Crystal	Symmetry	Case	Method	Remark	net unpaired spin inside the atomic Voronoi polyhedron [electrons]
3C-SiC	F-43m	Cr on Si's site, 3C polytype, charge 0, spin 1, about Td symmetry, nucleus: Si with 4 C at 1.89 Å, 5.34 Å from the atom with the most spin, mean of 12 alike	PBEsol on HSE06 geometries	-	0.001
hafnium oxide (HfO₂)	Pca2₁	complex of a C-for-O substitution and a C-for-O substitution, charge +1, spin 1/2, on the O site with 4 Hf at a mean 2.18 Å and the O site with 4 Hf at a mean 2.18 Å, about C1 symmetry, nucleus: C with 1 C at 1.31 Å and 4 Hf at 2.23 to 2.58 Å, part of the defect and with the most spin	r²SCAN on HSE06 geometries	the electron may be partly the host's own	0.302